Simulation summary

| crystal | space group | method | remark | result |
|---|---|---|---|---|
| BeCuAgCl4 | I-4 | PBEsol+U | - | hole mass (harmonic mean over directions) 1.251 m_e |
| Mg₄Ga₂BiSbN₈ | Pm | HSE06 hybrid DFT | doubtful | hole mass (harmonic mean over directions) 1.473 m_e |
| Ag₂TeCl₆ | R3̄ | rev-vdW-DF2 | doubtful | hole mass (harmonic mean over directions) 1.824 m_e |
| barium gold nitride Ba₂AuN | R3̄m | EV93 | doubtful | hole mass (harmonic mean over directions) 0.570 m_e |
| ordered Hf₀.₈Zr₀.₂S₀.₂Se₁.₈ | Cm | rev-vdW-DF2 | - | hole mass (harmonic mean over directions) 0.542 m_e; energy of mixing from Hf5SSe9 and Zr5SSe9 in the Cm structure 1.426 meV/atom |
| Rb2PdH4 | I4/mmm | r2SCAN meta-GGA | doubtful | hole mass (harmonic mean over directions) 7.453 m_e |
| Pb₆Te₃SeS₂ | Pmmm | GAM | - | hole mass (harmonic mean over directions) 0.163 m_e |
| ordered Hf₀.₅Ti₀.₅NiSi₀.₇₅Ge₀.₂₅ | Cm | r2SCAN meta-GGA | - | hole mass (harmonic mean over directions) 0.780 m_e; energy of mixing from HfTiNi2Si2 and HfTiNi2Ge2 in the R3m structure 3.205 meV/atom |